DFT results

Crystal; System; Functional; Remark; Result
TiN (100), bare; "reaction Co(CO)3(NO) → O* + C3CoNO3* at a full inhibitor layer of aniline (bound by aniline → C6H6N* + ½ H2; 4.5 per nm²), less one molecule per cell,, supercell area 1.78 nm², p_gas = 10 Pa"; transition-state theory on rev-vdW-DF2//r2SCAN+rVV10; "not checked against measurements; from a constrained structure, not a true saddle; the top may be a constrained point on the way into the layer; with estimated vibrations"; "Arrhenius activation energy of the surface reaction starting from the adsorbed state at 250 °C 0.15 eV; common logarithm of the forward reaction rate coefficient (per second, from the adsorbed state) at 250 °C 9.6; log10 of the rate constant of the reverse reaction in s⁻¹ at 250 °C 2.9; decadic logarithm of the reaction probability per incident molecule at 250 °C -7.7"
clean Cu(111); "bis(hexafluoroacetylacetonato)copper adsorbed on a full inhibitor layer of aniline (bound by aniline → C6H6N* + ½ H2; 5.4 per nm²), less one molecule per cell,, supercell area 1.48 nm², p_gas = 10 Pa"; transition-state theory on r2SCAN+rVV10; "not checked against measurements; crowded by its periodic images; with estimated vibrations"; common logarithm of the fraction of sites occupied by the intact molecule at equilibrium at 250 °C, disregarding reactions -6.6
a-SiO2 with an OH site density of 4.1 sites/nm²; "reaction O-H* + Ru(EtCp)2 → O-Ru(EtCp)* + EtCpH (Ru(EtCp)2 = bis(ethylcyclopentadienyl)ruthenium) at a full inhibitor layer of tris(dimethylamino)(methyl)silane (bound by SiMe(NMe2)3 + H* → SiC5H15N2* + C2H7N; 1.4 per nm²), supercell area 1.45 nm², p_gas = 10 Pa"; transition-state theory on optB88-vdW//r2SCAN+rVV10; "not checked against measurements; one patch of a glass that a learned potential made; the slab has a lower form; with estimated vibrations"; "decadic logarithm of the rate constant for release of the gaseous product from the surface in s⁻¹ at 250 °C 5.7; decadic logarithm of the reaction probability per incident molecule at 250 °C -20.3"
NiAl (110), bare; tetrakis(tert-butoxo)hafnium adsorbed, in-plane cell area 0.92 nm²; rev-vdW-DF2//r2SCAN+rVV10; "not checked against measurements; crowded by its periodic images"; non-dissociative adsorption energy (negative if bound) -1.59 eV
clean Ru(0001); "reaction Ru(tmm)(CO)3 → Ru(tmm)(CO)2* + CO* (Ru(tmm)(CO)3 = tricarbonyl(trimethylenemethane)ruthenium) at a full inhibitor layer of 1-octanethiol (bound by OctSH → C8H17S* + ½ H2; 5.7 per nm²), in-plane cell area 1.57 nm²"; optB88-vdW//r2SCAN+rVV10; "not checked against measurements; the inhibitors move aside, over an unknown barrier"; reaction energy from the separated reactants to the adsorbed products 2.21 eV
aminated monoclinic HfO2(001), with 3.8 bridging NH2 and 3.8 bridging OH per nm²; reaction O-H* + Hf(NMe2)4 → O-Hf(NMe2)3* + HNMe2 (Hf(NMe2)4 = tetrakis(dimethylamido)hafnium), 1.06 nm² cell, gas at 10 Pa; transition-state theory on optB88-vdW//r2SCAN+rVV10; "r2SCAN+rVV10 missed its lab check on sticking probabilities; a lower path may exist; crowded by its periodic images; the slab has a lower form"; "log10 of the net rate per site in s⁻¹ at 150 °C, ignoring competing reactions 4.1; log10 of the net rate per site in s⁻¹ at 250 °C, ignoring competing reactions 4.0; log10 of the net rate per site in s⁻¹ at 350 °C, ignoring competing reactions 2.9; log10 of the net rate per site in s⁻¹ at 450 °C, ignoring competing reactions 1.7"
(0001) surface of β-Si3N4 bearing 6.0 Si-H bonds and 6.0 NH groups per square nanometer; reaction Si-H* + MoF6 → Si-F* + MoHF5, supercell area 1.50 nm², p_gas = 10 Pa; transition-state theory on rev-vdW-DF2//r2SCAN+rVV10; "this method missed its lab check on sticking probabilities; includes a rearrangement of the surface; the adsorbed molecule has a nearly broken bond"; "Arrhenius activation energy of the surface reaction starting from the adsorbed state at 250 °C 1.56 eV; common logarithm of the forward reaction rate coefficient (per second, from the adsorbed state) at 250 °C -3.6"
bare Mo(110); "reaction Si(NCO)4 → Si(NCO)3* + NCO* at a full inhibitor layer of aniline (bound by aniline → C6H6N* + ½ H2; 2.6 per nm²), less one molecule per cell,, 1.54 nm² cell, gas at 10 Pa"; transition-state theory on optB88-vdW//r2SCAN+rVV10; "not checked against measurements; with estimated vibrations"; "log10 of the rate constant of the reverse reaction in s⁻¹ at 250 °C 12.2; log10 of forward reaction events per site per second at 250 °C, disregarding the reverse reaction 4.2"
clean Rh(111); MoOCl4 adsorbed, in-plane cell area 0.99 nm²; transition-state theory on rev-vdW-DF2//r2SCAN+rVV10; "this method missed its lab check on desorption; a lower, reacted state exists; its electronic state is in doubt; r2SCAN+rVV10's magnetism here may be an artefact"; "activation energy of non-dissociative desorption at 250 °C (Arrhenius) 3.17 eV; base-10 logarithm of the rate constant for desorption of the intact molecule in s⁻¹ at 150 °C -20.7; base-10 logarithm of the rate constant for desorption of the intact molecule in s⁻¹ at 250 °C -13.4; base-10 logarithm of the rate constant for desorption of the intact molecule in s⁻¹ at 350 °C -8.5; base-10 logarithm of the rate constant for desorption of the intact molecule in s⁻¹ at 450 °C -5.0"
hydroxylated monoclinic ZrO2(-111), with 4.5 bridging OH per nm², carrying the product of O-H* + Ru(EtCp)(dmpd) → O-Ru(EtCp)* + Hdmpd; H2 adsorbed, 1.33 nm² cell; rev-vdW-DF2//r2SCAN+rVV10; "not checked against measurements; includes a rearrangement of the surface"; non-dissociative adsorption energy (negative if bound) 0.01 eV
(0001) facet of wurtzite-type ZnO bearing 5.6 bridging hydroxyl (OH) groups per square nanometer; "tetrakis(dimethylamido)hafnium adsorbed on a full inhibitor layer of (dimethylamino)trimethylsilane (bound by SiMe3(NMe2) + H* → SiC3H9* + C2H7N; 2.8 per nm²), supercell area 1.44 nm², p_gas = 10 Pa"; transition-state theory on optB88-vdW//r2SCAN+rVV10; "not checked against measurements; the polar slab has an unscreened field; with estimated vibrations"; common logarithm of the fraction of sites occupied by the intact molecule at equilibrium at 250 °C, disregarding reactions -8.8
bare Ir(111); "reaction Hf(NMe2)4 → C8H23HfN4* + H* (by C-H scission; Hf(NMe2)4 = tetrakis(dimethylamido)hafnium) at a full inhibitor layer of (dimethylamino)trimethylsilane (bound by SiMe3(NMe2) → SiC5H14N* + ½ H2; 1.9 per nm²), 1.59 nm² cell, gas at 10 Pa"; transition-state theory on rev-vdW-DF2//r2SCAN+rVV10; "not checked against measurements; assumes that the H is carried off; with estimated vibrations"; "log10 of the net rate per site in s⁻¹ at 150 °C, ignoring competing reactions -13.5; log10 of the net rate per site in s⁻¹ at 250 °C, ignoring competing reactions -12.4; log10 of the net rate per site in s⁻¹ at 350 °C, ignoring competing reactions -11.6"
clean W(110); "reaction HfCl4 → HfCl3* + Cl* at a full inhibitor layer of (tert-butyl)(dimethylamino)dimethylsilane (bound by SiMe2(tBu)(NMe2) → SiC8H20N* + ½ H2; 2.0 per nm²), in-plane cell area 1.48 nm²"; rev-vdW-DF2//r2SCAN+rVV10; "not checked against measurements; from a constrained structure, not a true saddle; the inhibitors move aside, over an unknown barrier; the top may be a constrained point on the way into the layer"; "apparent activation energy relative to the separated reactants 1.25 eV; increase in TS energy caused by the inhibitor, relative to the uninhibited surface, each at its best site 3.87 eV"
native-oxide model for ruthenium consisting of a disordered RuO2 layer on Ru(0001) with 3.8 OH per square nanometre; pentakis(dimethylamido)tantalum adsorbed, supercell area 1.57 nm², p_gas = 10 Pa; transition-state theory on optB88-vdW//r2SCAN+rVV10; "not checked against measurements; its electronic state is in doubt; one patch of a glass that a learned potential made"; common logarithm of the fraction of sites occupied by the intact molecule at equilibrium at 250 °C, disregarding reactions 0.0
bare TaN(100) (cubic, distorted); "reaction HfCp(OMe)3 → C8H13HfO3* + H* (by C-H scission, with the H going to the surface's N; HfCp(OMe)3 = (cyclopentadienyl)trimethoxohafnium), in-plane cell area 1.54 nm²"; rev-vdW-DF2//r2SCAN+rVV10; "not checked against measurements; a structure isn't fully relaxed; its electronic state is in doubt; the ideal slab's distortion is peculiar to this cell"; energy of the adsorbed products relative to the separated reactants, with surface annealing -3.26 eV
clean Co(0001); "reaction [C3H9O3Si]* + Ru(tmm)(CO)3 → [C3H9O3Si]Ru(tmm)(CO)2* + CO (Ru(tmm)(CO)3 = tricarbonyl(trimethylenemethane)ruthenium) at a full inhibitor layer of trimethoxy(propyl)silane (bound by Si(nPr)(OMe)3 → SiC6H15O3* + ½ H2; 1.4 per nm²), in-plane cell area 1.47 nm²"; rev-vdW-DF2//r2SCAN+rVV10; "not checked against measurements; from a constrained structure, not a true saddle; the true top may be higher"; "apparent activation energy relative to the separated reactants 2.04 eV; energy barrier with respect to the adsorbed state 2.49 eV"
amorphous Si2N2O with surface coverages of 1.7 nm⁻² for NH2, 3.4 nm⁻² for OH and 3.4 nm⁻² for NH; reaction O-H* + Ru(PhEt)(Et-chd) → O-Ru(Et-chd)(PhEt·H)* (Ru(PhEt)(Et-chd) = (1-ethyl-1,4-cyclohexadiene)(ethylbenzene)ruthenium), in-plane cell area 1.18 nm²; r2SCAN+rVV10; "not checked against measurements; its edge-sharing tetrahedra may be unusually reactive; one patch of a glass that a learned potential made; the slab has a lower form"; energy of the adsorbed products relative to the separated reactants, with surface annealing 0.04 eV
amorphous Al2O3 with 7.2 OH per nm²; "Mo(CO)6 adsorbed on a full inhibitor layer of trimethoxy(phenyl)silane (bound by SiPh(OMe)3 + H* → SiC8H11O2* + CH4O; 1.8 per nm²), less one molecule per cell,, 1.11 nm² cell"; r2SCAN+rVV10; "not checked against measurements; one patch of a glass that a learned potential made; the slab has a lower form"; non-dissociative adsorption energy (negative if bound) -0.79 eV
clean Pt(111); "reaction C5H7O2* + H2O → Hacac + OH* at a full inhibitor layer of acetylacetone (enol) (bound by Hacac → C5H7O2* + ½ H2; 2.4 per nm²), supercell area 1.67 nm², p_gas = 10 Pa"; transition-state theory on rev-vdW-DF2//r2SCAN+rVV10; "r2SCAN+rVV10 missed its lab check on layers' densities and losses; a higher saddle may lie on the way"; "Arrhenius activation energy of the surface reaction starting from the adsorbed state at 250 °C 1.32 eV; common logarithm of the forward reaction rate coefficient (per second, from the adsorbed state) at 250 °C -0.5; decadic logarithm of the reaction probability per incident molecule at 250 °C -13.7"
AlN(0001), with NH2 on three in four of the top Al atoms and NH3 on the rest, carrying the product of N-H* + MoO2Br2 → N-MoO2Br* + HBr; reaction MoO2Br* + H2 → MoHO2* + HBr, 1.00 nm² cell, gas at 10 Pa; transition-state theory on r2SCAN+rVV10; "not checked against measurements; the adsorbed by-product has given its proton to another atom; the polar slab has an unscreened field; the precursor's own reaction is doubtful; with estimated vibrations"; "kB T² d ln k_des/dT for the gaseous product at 250 °C 0.28 eV; lg(A/s⁻¹), desorption of the gaseous product, T = 250 °C 15.7; decadic logarithm of the rate constant for release of the gaseous product from the surface in s⁻¹ at 250 °C 13.0"
Si(100)-2×1:Cl, with a single Cl on every dimer atom; methoxo(methyl)bis(methylcyclopentadienyl)hafnium adsorbed, in-plane cell area 1.18 nm²; r2SCAN+rVV10; -; "shift in the slab cell's dipole moment caused by adsorption (positive end towards vacuum counted as positive) 0.21 e Å; zero-point energy correction to the adsorption energy 0.02 eV; harmonic ΔS of adsorption at 250 °C and 1 bar -203 J/(mol K)"